Calculated properties

BLYP predicts that Al2 Co1 Cu1 [#123] has a density of states within about 0.4 eV of the Fermi level of 0.467 states/eV per atom.
GGA-PBE predicts that the (010) face of Cl6 K5 Rb1 [#12] (t_film = 6.7 Å) has an ionization energy of 5.66 eV.
GGA-PBE gives Pb4SeS3 [Pm-3m] a shear modulus (Hill average) of 28.75 GPa, a Young's modulus (Hill average) of 72.57 GPa, an energy of mixing from PbSe and PbS in the Fm-3m structure of 10.02 meV/atom, a Poisson's ratio (Hill average) of 0.262, a longitudinal speed of sound in a polycrystal of 3.457 km/s and a transverse speed of sound in a polycrystal of 1.963 km/s.
GGA-PBE predicts that the (112̄0) face of As1 Ti1 [#194] (t_film = 3.6 Å) has a theoretical band gap of 0.00 eV.
GGA-PBE gives the (11-20) surface of Sn2SSe [R-3m] (6.3 Å film) a mean distance to the nearest neighbour of 2.809 Å, a distance between the film's outermost nuclei of 4.041 Å and a shortest distance between two atoms of 2.700 Å.
DFT-LDA predicts that neutral Co on the Ni site (CoNi) in Co1 Ni1 [#166] (supercell size: 32 atoms, chemical potential limit: Ni-rich) (remark: doubtful: it includes the strain energy of another functional's geometry) has a defect formation energy of -0.09 eV.
r²SCAN gives the neutral Be vacancy (VBe) in Be1 Se2 Zn1 [#156] (36-atom supercell, elemental reference states) (remark: doubtful: it includes the strain energy of another functional's geometry) a defect formation energy of 3.54 eV.
MACE-MPA-0 (machine-learned potential) gives neutral S on the W site (SW) (site 1 of 2) in a sheet of Nb1 S6 W2 (27-atom supercell, elemental reference states) a defect formation energy of 4.38 eV.
GGA-PBEsol predicts that Hf1 O9 Si3 Sr1 [#188] has a volume of 13.6 Å³/atom.
GGA-PBEsol predicts that a two-dimensional (2D) nanosheet of Se3 Te3 Ti2 W1 has a density of states within about 0.4 eV of the Fermi level of 0.722 states/eV per atom and a mean in-plane Young's modulus of the sheet of 59.15 N/m.
SCAN gives Mo1 S1 Se4 Te3 Ti3 [#6] (remark: doubtful: it includes the strain energy of another functional's geometry) an energy of formation of -0.81 eV/atom.
GGA-PBEsol predicts that Cd2ZnTe3 [C2] has a bulk modulus of 44 GPa.